Simulation summary

Crystal; Case; Theory; Remark; Result
amorphous In-Ga oxide (In:Ga = 3:1); "In atom (bonded to 6 O; to 5 O without the defect; 3.79 Å from the defect) at an O vacancy holding two H (charge 0; as two H on metals; the missing O was bonded to 3 In; nearest metals In at 1.9 Å, In at 2.1 Å, In at 2.1 Å, In at 3.7 Å and In at 3.7 Å)"; LAK on r²SCAN geometries; "such values missed their lab check, which had only other elements; a learned potential made the glass"; QCC C_Q for In-115 -361 MHz
subsurface hydrogen occupying an interstitial position in Cu(110); 1.8 hydrogen atoms per nm², in the most stable of the sites lying up to 2.15 Å under the surface; rev-vdW-DF2; -; "frozen-host frequency of the lowest-lying of the three vibrational modes of the hydrogen atom 660 1/cm; middle of three vibrational eigenfrequencies with only the H atom free to move 675 1/cm; H vibrational frequency (highest of three modes, frozen lattice) 727 1/cm"
gas-phase dissociative electron attachment e⁻ + C7F8 → C7F7 (SMILES F[C](F)c1c(F)c(F)c(F)c(F)c1F) + F⁻; parent molecule: octafluorotoluene; r²SCAN-D4//ωB97X-D3(BJ); not checked against measurements; E_th (thermochemical, 0 K) 1.54 eV
clean anatase TiO2(101); "C atom (in C2H6N; bonded to 3 H and N; one of 2 alike) of the adsorbed product of the step Hf(NMe2)4 → Hf(NMe2)3* + NMe2*, surface coverage 0.86 nm⁻²"; r²SCAN+rVV10; the product may have lower forms; "minimum C–H bond length 1.09 angstrom; largest bond length d(C–H) 1.10 angstrom; length of the C–N bond 1.46 angstrom; height above the topmost non-hydrogen atom of the adsorbate-free surface 2.2 angstrom"